{"formula": "atomic Cl adsorbed on Si-terminated Mo3Si(110) precovered with 17.0 O per nm²", "case": "1.35 nm² cell", "xc": "rev-vdW-DF2", "remark": "the surface itself rearranges; the layer rearranges into a lower form than its reference; an adsorbed state may be short-lived; the layer has a lower arrangement that the search missed; the search may have missed a lower arrangement of the layer; may include a further rebuilding of the surface", "net Bader charge of the adsorbate [e]": -0.73, "adsorbate-induced work function change [eV]": 0.07, "wavenumber of the stiffest harmonic adsorbate mode [cm⁻¹]": 384}
{"formula": "substrate-free HfO₂ film with a thickness of 6 cation layers, cut parallel to the (111) plane of the polar Pca21 crystal", "case": "polar axis c, with 1 × (OH⁻ added on the positive face and H⁺ added on the negative face), doped with 2 N for O and 1 O vacancy per 45 Å² cell, dopants in the outermost cation layer at the polarization's positive face", "xc": "r2SCAN on r2SCAN+rVV10 geometries", "remark": "not checked against measurements; includes a lasting rearrangement of the host; sensitive to the arrangement of H", "ΔE_vac(doped) − ΔE_vac(undoped) with ΔE_vac taken as positive minus negative polar face [eV]": 0.04}
{"formula": "attack of aqueous HF₂⁻, accompanied by NH₄⁺, that breaks the Ge–Ge bond of the Ge cluster model Ge(GeH₃)₂(OH)-GeH₃", "case": "3 further explicit waters, etchant at 1 mol/L, its parts already together, direct path with no adduct", "xc": "LC-ωPBE-D3(BJ)/SMD//B3LYP-D4", "remark": "this method missed its lab check", "ΔG_RC relative to isolated reactants (T = 25 °C) [kJ/mol]": 15.1, "ΔG(TS1) vs. separated reactants (Ge-F forms, Ge-Ge breaks, H transfer, 25 °C) [kJ/mol]": 147.1, "G(intermediate) − G(separated reactants) at 25 °C (bond broken, new group on the center) [kJ/mol]": 134.5, "Gibbs free energy change from the isolated reactants to the second transition state (involving 2 H transfers) at 25 °C [kJ/mol]": 140.3, "ΔG of the product complex vs. separated reactants (25 °C) [kJ/mol]": 15.5}
{"formula": "non-crystalline In–Ga–Zn oxide with [In]:[Ga]:[Zn] = 2:1:3", "case": "Zn atom (bonded to 4 O at 1.90 to 2.08 Å), defect-free, quenched sample 3", "xc": "HSE06 on r2SCAN geometries", "remark": "such values missed their lab check; a learned potential made the glass; the sign means little, as η is near 1", "electric quadrupole interaction constant C_Q(⁶⁷Zn) [MHz]": 17.8}
{"formula": "F at the hcp Ru Σ7(0001) twist boundary", "case": "substituting for Ru, 2.26 solute atoms per nm²", "xc": "LAK + Landauer transport", "remark": "the same calculation in r2SCAN missed its lab check on pure metals' clean boundaries; the solute changed the boundary's structure; may not be converged", "solute-induced increase in specific grain boundary resistance [fΩ m²]": 0.059, "AR [fΩ m²]": 0.692, "mean electron reflection probability [%]": 54.0, "Landauer conductance per unit cross-sectional area [×10¹⁵ S/m²]": 0.7797}
{"formula": "a-In-Zn-O (cation ratio In:Zn = 2:1)", "case": "O atom (bonded to 4 In; to 3 In without the defect; 3.73 Å from the defect) at interstitial H (charge -1; as H on metal; nearest metals In at 1.8 Å, In at 1.9 Å, Zn at 2.6 Å, In at 3.2 Å and Zn at 3.5 Å)", "xc": "HSE06 on r2SCAN geometries", "remark": "such values missed their lab check; a learned potential made the glass; usually not the lowest form at this charge", "C_Q (e²qQ/h) of ¹⁷O [MHz]": 2.95}
{"formula": "monoclinic gallium oxide", "case": "complex of a Ga vacancy and a S-on-O substitution, on the Ga site with 4 O neighbours at a mean 1.84 Å and the O site with 3 Ga neighbours at a mean 1.87 Å, net spin 0 μB at charge +3 and 1 μB at charge +2", "xc": "r²SCAN", "remark": "it has rearranged away from the named sites; the same atoms are lower as another defect; one charge is never the lowest (negative U); such energies were too low in their lab check", "Franck-Condon photoionization energy for electron release from charge +2 [eV]": 2.16}
{"formula": "Mg+Sn co-substituted AlN in the zinc blende structure (cation site fractions: Mg 8.33%, Sn 8.33%)", "case": "stress-free, one quasi-random Al40Mg4Sn4N48 cell", "xc": "HSE06 on r2SCAN+rVV10 geometries", "remark": "not checked against measurements", "VBM relative to wurtzite, aligned at the anions [eV]": 0.23, "LUMO level relative to the wurtzite phase's LUMO, aligned at the anions [eV]": -0.02}
{"formula": "a-ZrO₂-coated a-Al₂O₃", "case": "O atom (bonded to 3 Zr at 2.02 to 2.12 Å; 2.7 Å from the defect's centre; 4.3 Å into the amorphous ZrO2 from the interface) at an O vacancy (charge +1; spin moment 1 μB; 5.6 Å into the amorphous ZrO2 from the interface) in a stack", "xc": "HSE06 ΔSCF", "remark": "atoms' shifts narrowly missed their lab check; one small model of the interface; the mean of any spin-split line; includes a wider rearrangement of the stack", "O 1s chemical shift from the average binding energy in the bulk-like region of the amorphous ZrO₂ in the absence of the defect [eV]": -0.12}
{"formula": "TiAl3", "sg": "I4/mmm", "case": "P migration by the interstitial mechanism, on the way P takes a site of Al and pushes that atom out, at the highest saddle for diffusion in three dimensions, P next to 5 Al and 2 Ti, host Al displaced off the lattice sites", "xc": "r²SCAN", "lower local-mode energy ħω_⊥ of phosphorus transverse to the path (frozen host) [meV]": 35, "higher P vibrational frequency ħω normal to the jump path in a rigid host lattice [meV]": 62}
{"formula": "SiI₃N(C(CH₃)(NCH₃))(CH₃)* → SiI₂N(C(CH₃)(NCH₃))(CH₃)* + I* on the Co/Si-terminated CoSi₂(110) surface", "xc": "rev-vdW-DF2", "remark": "this method missed its lab check; the saddle has no imaginary mode on a rigid slab; DFT didn't follow the whole path", "apparent activation energy relative to the gas-phase reactant [eV]": -0.97}
{"formula": "polar orthorhombic (Pca21) ZrO2 with Sc on 6.25% of the cation sites and W on 3.12% of the cation sites", "case": "stress-free, one quasi-random Zr29Sc2WO64 cell", "xc": "LDA", "remark": "not checked against measurements", "orientationally averaged ε_∞": 5.56}